Cu6CaO8 (Fm-3m, no. 225) by r2SCAN+U → maximum magnetic moment on an individual atom 0.50 Bohr magnetons, saturation magnetization 0.24 T, spin polarization ratio at the Fermi energy (absolute value) 100 %, energy of the lowest non-ferromagnetic order relative to the ferromagnetic state 5 meV per magnetic atom